First-principles data

Q: What does DFT-LDA give for ScYO$_2$ in R$\bar{3}$m?
A: The mean atomic volume is 14.8 Å3/atom.

Task: estimate the r²SCAN result for Li$_2$YLuS$_4$ in I$\bar{4}$m2.
Answer: mean atomic volume 20.0 Å3/atom

Q: What does GGA-PBEsol give for ordered Mg$_{0.5}$Zn$_{0.5}$Se in R3m (at 3 GPa)?
A: The mean atomic volume is 23.1 Å3/atom.

Q: What does GGA-PBEsol give for Ca$_2$AgAl$_7$ in P4mm?
A: The mean atomic volume is 20.3 Å3/atom.